DFT results

According to CCSD(T)//ωB97X-D3(BJ), dissociative ionization of gaseous LaOCl into LaCl + O⁺ + 2 e⁻ by electron impact (remark: not checked against measurements; a ground state's spin is unsure) has a thermochemical reaction threshold ΔE(0 K) of 21.22 eV.
According to HISS + transition-state theory with a kT/h prefactor, a regular Si-O bond near the interface of amorphous HfO2 on amorphous SiO2 (1.3 Å into the amorphous SiO2 from interface 1, total charge 0, reaction: Si-O + H2 → Si-H + H-O) (remark: one path at one site in one model; not checked against measurements) has a log10(k$_{forward}$ [s⁻¹]), ZPE included, at 125 °C of -41.0 and a log10(k$_{forward}$ [s⁻¹]), ZPE included, at 400 °C of -18.7.
According to r2SCAN+rVV10//rev-vdW-DF2, SiCl$_{2}$I$_{2}$(ads) → SiCl$_{2}$I(ads) + I(ads) on C54-TiSi$_{2}$(131) (Si/Ti termination, a < b < c) (remark: the same calculation in rev-vdW-DF2 missed its lab check; it probably has a faster way to split) has an apparent activation energy relative to the gas-phase reactant of -2.53 eV.
According to LAK ΔSCF on r2SCAN geometries, a Zn atom (neighbours O at 1.90, 1.91, 2.05 and 2.31 Å; nearest metal Ga at 3.21 Å; 3.06 Å from the defect) at an O vacancy (charge +2; the missing O was bonded to 3 In and 1 Zn; nearest metals In at 2.1 Å, In at 2.4 Å, Zn at 2.5 Å, In at 2.8 Å and Zn at 3.1 Å) in amorphous InGaZnO_x (In/Ga/Zn molar ratio 2/1/1) (remark: not checked against measurements; a learned potential made the glass; includes a lasting rearrangement of the glass; without the cell's charged background, about 0.2 eV higher per unit of positive charge) has a Zn 2p core-level binding energy shift relative to the Zn average in the defect-free film of 0.13 eV.
According to HSE06, Pt replacing Si in beta-silicon nitride (spin magnetic moments of 0 and 1 μB in charge states 0 and -1, respectively) (remark: such energies were too low in their lab check) has an E$_{em}$^vert (e⁻ capture, initial q = 0) of 2.92 eV, a vertical optical transition energy for electron ionization at q = -1 of 4.50 eV, a vertical optical emission energy, defect to valence band, charge -1 before capture of 1.27 eV and a vertical valence-band-to-defect transition energy, initial charge 0 of 2.85 eV.
At the r2SCAN+rVV10 level, adsorption system of SbBr$_{3}$ on hydroxylated Al$_{2}$O$_{3}$(0001) (α phase), 15.3 bridging OH nm^-2 (undissociated, 0.73 molecules/nm²) (remark: not checked against measurements) shows an adsorption energy E$_{ads}$ (negative = exothermic) of -1.31 eV.
According to HSE06-D3//r2SCAN+rVV10, HNMe2 adsorbed on hydroxylated hexagonal La2O3(0001), with 10.0 OH per nm² (undissociated, 0.83 molecules/nm²) (remark: not checked against measurements; one of several forms of this termination; the surface is metastable, as it has a lower form; a bond of the surface opens) has an adsorption energy E$_{ads}$ (negative = exothermic) of -0.90 eV.
At the HSE06 (partly with r2SCAN force constants) + T-matrix and Boltzmann transport level, the O vacancy in indium gallium zinc oxide [R3m, no. 160] (ordered cell, site: O, coordination: 1 Zn + 3 In, charge: 0, defect conc.: 1E+20 cm-3, directional avg.) (remark: the same calculation in r2SCAN missed its lab check; the real, disordered material conducts heat much less well; a lower structure may have been missed; this charge state may not be the stable one) shows a κ$_{lat}$ at 300 K with boundary scattering (L = 20 nm) of 5.12 W m-1 K-1, a κ$_{lat}$ at 300 K with boundary scattering (L = 100 nm) of 8.09 W m-1 K-1 and a κ$_{lat}$ at 300 K with boundary scattering (L = 1000 nm) of 12.2 W m-1 K-1.
According to r2SCAN, Si on Mo's site at the top of the slip by 1/2[1-11] on (110) in Mo [Im-3m] has a net atomic charge of Si from Bader analysis, site nearest the fault plane of -0.58 e, a nearest-neighbour distance of Si at the site closest to the fault plane of 2.652 Å, a net atomic charge of Si from Bader analysis, far from the fault of -0.56 e, a distance between Si and its closest neighboring atom, far from the fault of 2.733 Å and a relaxation volume far from the fault of -3.4 Å³.
At the PBE0-D3(BJ)/SMD//B3LYP-D4 with no outer waters level, the aqueous conversion of [SbCl2(OH)(H2O)] (seesaw, singlet) to [SbCl2(OH)] (trigonal pyramidal, singlet) (balanced by liquid water) (remark: not checked against measurements) shows a standard Gibbs free energy change at 25 °C of -3.3 kJ mol⁻¹.
At the r2SCAN level, C replacing Y in Al3 N4 Y1 [Cm, no. 8] (ordered alloy) shows a nearest-neighbour C–N distance, charge state +1 of 1.39 Å and a displacement of C from the lattice site in charge state +1 of 0.77 Å.
At the rev-vdW-DF2 with HSE06 band edges level, H in an interstitial position in CuAu-ordered GaAlAs$_{2}$ (ordered compound, μ$_{i}$ set to the pure elements) (remark: a lower state may be missing; not checked against measurements) shows a midgap formation energy of 1.20 eV and a lowest-formation-energy charge state at midgap of -1 e.
According to transition-state theory on rev-vdW-DF2//r2SCAN+rVV10 (no better than guessing on published processes), the initial uptake of RuO4 after the inhibitor butylamine (100 Pa; a full layer wherever it stays) on clean Ru(0001) vs. methylated amorphous SiO$_{2}$ as a proxy for SiOCH, with Si-CH$_{3}$ and OH densities of 2.8 and 1.4 nm⁻² (under 10 Pa of precursor) (remark: this method missed its lab check on sticking probabilities; first steps on ideal surfaces, not a film's selectivity; one patch of a glass that a learned potential made; the slab may have a lower form; this approach missed its lab check on selectivity; uptake on Ru(0001) may be too high; uptake on SiOCH may be too low) has an orders of magnitude by which uptake on Ru(0001) is faster than on SiOCH at 150 °C of 13.8, an orders of magnitude by which uptake on Ru(0001) is faster than on SiOCH at 250 °C of 11.9 and an orders of magnitude by which uptake on Ru(0001) is faster than on SiOCH at 350 °C of 10.6.
According to scalar-relativistic r2SCAN, a pair of neutral Cr and W atoms in vacuum (lowest state found, repulsive part of V(R), classical collision of moving Cr with stationary W, lab-frame projectile energy) (remark: not checked against measurements) has a S$_{n}$ at 128 eV of 168 eV Å², a S$_{n}$ at 385 eV of 338 eV Å², a S$_{n}$ at 1283 eV of 664 eV Å² and a S$_{n}$ at 3849 eV of 1090 eV Å².
At the PBEsol with spin–orbit coupling + Landauer transport level, the Σ5 (210)[001] symmetric tilt grain boundary in bcc W (remark: the same calculation in r2SCAN missed its lab check) shows a specific resistance of 1.59 fΩ m², a mean reflection coefficient for electrons of 55.8 % and a Landauer conductance divided by cross-sectional area of 0.3503 ×10¹⁵ S/m².
At the ωB97M-V/SMD//B3LYP-D4 with 12 explicit outer waters plus a DLPNO-CCSD(T) correction found without them level, the reaction [Ge(OH)$_{6}$]²⁻ + C$_{2}$H$_{5}$NO$_{2}$ ⇌ [Ge(C$_{2}$H$_{4}$NO$_{2}$)(OH)$_{5}$]²⁻ + H$_{2}$O in aqueous solution (ligand, in any protonation state: glycinate) (remark: not checked against measurements, and ωB97M-V/SMD's mean absolute error on binding constants is 1.8 log units) shows a decimal logarithm of the equilibrium constant K at 25 °C of 2.1.
According to r2SCAN-D4/SMD//B3LYP-D4, rupture of the Si–O bond of Si(OSiH$_{3}$)F$_{2}$-OSiH$_{3}$ (a molecular model of SiO$_{2}$) on attack by acetic acid in water (extra explicit waters: 3, etchant: 1 M, mechanism: associative) (remark: this method missed its lab check; in ωB97M-V/SMD it lies below a neighboring minimum, so is no barrier from that side) has a G$_{rel}$ of the 1st TS (forming Si–O bond, 25 °C, zero at separated reactants) of 39.8 kJ mol⁻¹.
According to ωB97M-V/SMD//B3LYP-D4, the aqueous cleavage of the Si-N bond of Si(OH)2F-NHSiH3 (a cluster model of silicon nitride) by HF (3 further explicit waters, etchant at 1 mol/L, associative path) (remark: this method missed its lab check; ωB97M-V's Si-N barriers are far below those from measured etch rates) has an in vacuo electronic energy contribution to the free energy of activation at 25 °C of 5.4 kJ mol⁻¹, a continuum solvation contribution to ΔG‡ at 25 °C of -24.2 kJ mol⁻¹, a vibrational zero-point term in the activation Gibbs energy at T = 25 °C of 6.5 kJ mol⁻¹, a thermal enthalpy contribution to the Gibbs free energy of activation at 25 °C of -2.0 kJ mol⁻¹ and a ΔG‡ − ΔH‡ at 25 °C (entropic term, −TΔS‡) of 55.2 kJ mol⁻¹.
At the ωB97M-V//ωB97X-D3(BJ) level, dissociative ionization of gas-phase SiH$_{2}$F$_{2}$ by electron impact to give SiHF$_{2}$⁺ + H + 2e⁻ (remark: not checked against measurements) shows a thermochemical reaction threshold ΔE(0 K) of 12.36 eV.
According to r2SCAN+rVV10, the reaction Si2H6(g) → SiH3* + SiH3* (dissociative adsorption; the two halves go to the two atoms of one dimer) at whichever two nearby dimer atoms give the lowest path (bare Si and bare Si) on clean Ge(001)-(2×1) capped with a single atomic layer of Si (A = 2.56 nm² per surface cell) has a minimum length of the two newly formed Si-Si bonds in the product state of 2.34 Å and a bond length r(Si–Si) in the reaction product (longer of two bonds created) of 2.34 Å.
According to ωB97M-V/C-PCM//B3LYP-D4, the aqueous cleavage of the Si-F bond of Si(OSiH3)3-F (a cluster model of fluorinated SiO2) by water (helped by NH4⁺) (extra explicit waters: 3, etchant: 1 M, mechanism: associative) (remark: this method missed its lab check) has a Gibbs free energy of activation ΔG‡ at 25 °C for the greatest climb from the reactants or any previously reached minimum of 98.6 kJ mol⁻¹ and a log₁₀(k$_{TST}$/s⁻¹) per bond (25 °C, [etchant] = 1 M) of -4.5.
According to r2SCAN+rVV10, SF$_{6}$ adsorbate on a clean InP(110) substrate (coverage 0.68 per nm², reacted: split into SF3 (unbound), 2 × F (on In) and F (on P), 3 S-F bonds opened) (remark: this method missed its lab check; other products may be lower) has an energy change on reactive adsorption of the gas-phase molecule (negative if exothermic) of -2.53 eV.
According to harmonic transition-state theory on optB88-vdW//rev-vdW-DF2, the reaction Ni(CO)* → Ni* + CO* on Ni/Si-terminated NiSi(111) (remark: the same calculation in rev-vdW-DF2 missed its lab check on barriers) has a log10(k$_{f}$/s⁻¹) at 200 °C of -1.0, a log10(k$_{f}$/s⁻¹) at 300 °C of 1.4, a log10(k$_{f}$/s⁻¹) at 400 °C of 3.1 and a log10(k$_{rev}$/s⁻¹) at 300 °C, per site at unit coverages of 9.0.
According to transition-state theory with Eckart tunneling on PBE0-D3(BJ)//ωB97X-D3(BJ), the gas-phase reaction HfCp2Cl2 + Si(O)(OSiH3)2 → Hf(OSi(OSiH3)2(cyclo[CHCHCHCHCH]))CpCl2 (second reactant: a molecular model of a silanone, which is an Si=O; surface modeled: silica) (remark: not checked against measurements) has a log10 k$_{HPL}$ at 100 °C (k in cm³/molecule/s) of -21.5, a log10 k$_{HPL}$ at 200 °C (k in cm³/molecule/s) of -20.5, a log10 k$_{HPL}$ at 300 °C (k in cm³/molecule/s) of -19.7 and a log10 k$_{HPL}$ at 400 °C (k in cm³/molecule/s) of -19.2.